Computed values

crystal & case & method & remark & highest zone-center phonon [cm-1] \\
\hline
ReSSe & 2D sheet & PBEsol & without LO-TO splitting & 379 \\